Formula	Symmetry	Theory	Bulk modulus K [GPa]
quaternary Heusler CrFeCoGa	-	DFT (PBEsol)	223
YSeCl	F-43m	DFT (PBEsol)	66
BiGaO₃	Pmc2₁, no. 26	SevenNet-l3i5+D3(BJ) (machine-learned potential)	101
NbRh2Cu	P4/mmm	DFT (PBEsol)	246